Calculated properties

Calculations on MgSb2 in P21/m with DFT-PBEsol yield a minimum distance from Mg to any other atom of 2.921 angstrom.